Calculated properties

crystal; space group; case; functional; result
monoclinic LiAg3Rh2O6; C2/m, no. 12; +3% uniaxial strain along [001]; PBE; "unit cell dimension a 5.294 Å; cell length b 9.089 Å; c lattice constant 6.734 Å; crystallographic density D_x 6.842 g cm⁻³; average distance from each atom to its closest neighbor 2.049 Å; shortest center-to-vertex distance in the Rh coordination polyhedron 2.003 Å"
PbSn5O6; P4mm; -1.5% biaxial strain in the (001) plane; rev-vdW-DF2; "unit cell dimension a 3.813 Å; c lattice constant 14.94 Å; crystallographic density D_x 6.855 g cm⁻³; average distance from each atom to its closest neighbor 2.234 Å; shortest center-to-vertex distance in the Sn coordination polyhedron 2.219 Å; distance from tin to the furthest atom in its first coordination sphere 2.254 Å"
tetragonal Sn2GeSiO8; I-4, no. 82; +0.8% biaxial strain in the (110) plane; PBEsol; calculated electronic band gap 1.52 eV
KTl2Mn2F7; I4/mmm; -; PBE+U; mean atomic volume 17.2 Å3/atom